TiTaCN [R3m], (11-20) facet, film thickness 4.6 Å by PBEsol → surface energy 3.38 J/m²
Hf6Si2P [P-62m], (10-10) facet, film thickness 18.6 Å by r2SCAN → surface energy 2.31 J/m²
Sr3In2P4 [Pnnm], (001) surface, 4.3 Å film by SevenNet-l3i5 (machine-learned potential) → surface energy 0.69 J/m²
V2Pt3Pd [Cmmm], (0 1 0) facet, film thickness 11.4 Å by PBEsol → surface energy 2.92 J/m²
IrPt [I4_1/amd], (0 0 1) facet, film thickness 7.8 Å by optPBE-vdW (remark: doubtful: it includes the strain energy of another functional's geometry) → surface energy 2.41 J/m²
RbLi2InCl6 [R-3], (11-20) facet, film thickness 9.6 Å by PBEsol → surface energy 0.22 J/m²
CuAlSe2 [R3m], (11-20) facet, film thickness 11.9 Å by MACE-MPA-0 (machine-learned potential) → surface energy 0.23 J/m²
CuV2O6 [P-1], (1 1 0) facet, film thickness 12.8 Å by PET-OMat-S (machine-learned potential) → surface energy 0.63 J/m²